DFT results

| Compound | Space group | Method | Static dielectric constant ε_0 |
|---|---|---|---|
| β-Cu2V2O7 | - | PBEsol+U | 9.6 |
| CdZnTe2 | I-42d | r²SCAN and r²SCAN+rVV10 | 10.5 |
| monoclinic Sr2Mg2P3 | C2/m | r²SCAN | 14.6 |
| monoclinic La2GaN3 | C2/c | r²SCAN | 37.9 |